Simulation summary

Crystal  Symmetry  System  Method  Remark  Result
amorphous In-Ga oxide (In:Ga = 3:1)  -  O atom (of a hydroxyl; neighbours Ga at 2.12 Å (which has 5 O), In at 2.23 Å (5 O), In at 2.25 Å (5 O); H at 0.989 Å; 0.99 Å from the defect) at interstitial H (charge +1; as a hydroxyl; nearest metals In at 2.4 Å, Ga at 2.6 Å, In at 2.7 Å, In at 2.9 Å and Ga at 3.2 Å)  r2SCAN ΔSCF  a learned potential made the glass; without the cell's charged background, about 0.2 eV higher per unit of positive charge  O 1s BE shift vs. mean O BE of the defect-free film 2.20 eV
molybdenite (molybdenum disulphide)  P6_3/mmc, No. 194  O_{S}-Vac_{Mo} associate, 2H polytype, at the measured lattice, charge -2, atom: O with 2 Mo at 1.91 to 2.00 Å, part of the defect  r2SCAN ΔSCF  such values missed their lab check  O 1s core-level binding energy shift relative to substitutional O on the S site in charge state 0 -1.87 eV; O 1s initial-state CLS vs. O_S (q = 0) -1.67 eV; core-hole screening contribution to the O 1s binding-energy shift with respect to substitutional O_S with charge 0 -0.20 eV
clean Mo(110)  -  O atom (bonded to C and Si, and to Mo of the surface) of intact adsorbed SiMe3(OMe), adsorbed at a surface density of 0.89 × 10¹⁴ per cm²  RPBE ΔSCF on r2SCAN+rVV10 geometries  not checked against measurements  core-level O 1s binding-energy shift (relative to O bonded to C and Si in gaseous SiMe3(OMe), after adding the adsorbate-free surface's work function) -0.07 eV
B4 zinc oxide  -  S_{O}-H_{i} associate, charge +1, atom: O with 1 H at 0.98 Å and 3 Zn at 2.03 to 2.07 Å, 1.0 Å from the defect  HSE06 ΔSCF on r2SCAN geometries  such values missed their lab check  O 1s core-level binding energy shift from the defect-free crystal 2.18 eV